First-principles data

aluminium antimonate (Pnc2) / DFT (r2SCAN) / O 2p PDOS per atom integrated over occupied states: 5.1 / oxygen 2p band centre (filled states only, valence band top at zero): -2.92 eV
Sr2AgAu4Si3 (P-4m2) / DFT (r2SCAN) / Ag 4d PDOS per atom integrated over occupied states: 9.9 / centre of gravity of the occupied Ag 4d states with respect to the Fermi energy: -4.90 eV / Au 5d PDOS per atom integrated over occupied states: 9.6 / centre of gravity of the occupied Au 5d states with respect to the Fermi energy: -5.27 eV / Si 3p PDOS per atom integrated over occupied states: 3.4 / centre of gravity of the occupied Si 3p states with respect to the Fermi energy: -3.24 eV
Ce₂CoRu₃ (R3̄m) / DFT (r2SCAN) / Ce 5d PDOS per atom integrated over occupied states: 2.5 / centre of gravity of the occupied Ce 5d states with respect to the Fermi energy: -2.57 eV / Ce 4f PDOS per atom integrated over occupied states: 1.1 / centre of gravity of the occupied Ce 4f states with respect to the Fermi energy: -1.02 eV / Co 3d PDOS per atom integrated over occupied states: 7.6 / centre of gravity of the occupied Co 3d states with respect to the Fermi energy: -2.81 eV
C₁₁H₁₄N₂OS (P1̄) / r²SCAN+rVV10 / N 2p PDOS per atom integrated over occupied states: 3.6 / nitrogen 2p band centre (filled states only, valence band top at zero): -5.97 eV / S 3p PDOS per atom integrated over occupied states: 4.4 / sulfur 3p band centre (filled states only, valence band top at zero): -1.15 eV
Pr₆Si₄S₁₇ (P1̄) / DFT (r2SCAN) / Pr 5d PDOS per atom integrated over occupied states: 1.7 / Si 3p PDOS per atom integrated over occupied states: 2.2 / S 3p PDOS per atom integrated over occupied states: 4.7 / sulfur 3p band centre (filled states only, valence band top at zero): -2.06 eV
C₁₉H₁₄Au₂Cl₂NP (P1̄) / r²SCAN+rVV10 / C 2p PDOS per atom integrated over occupied states: 2.9 / carbon 2p band centre (filled states only, valence band top at zero): -4.44 eV / P 3p PDOS per atom integrated over occupied states: 2.7 / phosphorus 3p band centre (filled states only, valence band top at zero): -4.40 eV / Cl 3p PDOS per atom integrated over occupied states: 5.6 / chlorine 3p band centre (filled states only, valence band top at zero): -1.52 eV
Y8CN3S3 (R-3m) / DFT (r2SCAN) / Y 4d PDOS per atom integrated over occupied states: 1.7 / centre of gravity of the occupied Y 4d states with respect to the Fermi energy: -3.04 eV / C 2p PDOS per atom integrated over occupied states: 3.3 / centre of gravity of the occupied C 2p states with respect to the Fermi energy: -2.31 eV / N 2p PDOS per atom integrated over occupied states: 4.2 / centre of gravity of the occupied N 2p states with respect to the Fermi energy: -3.65 eV
dirubidium disulfide (P6̄2m) / r²SCAN+rVV10 / Rb 4p PDOS per atom integrated over occupied states: 6.0 / rubidium 4p band centre (filled states only, valence band top at zero): -10.80 eV / S 3p PDOS per atom integrated over occupied states: 4.8 / sulfur 3p band centre (filled states only, valence band top at zero): -1.95 eV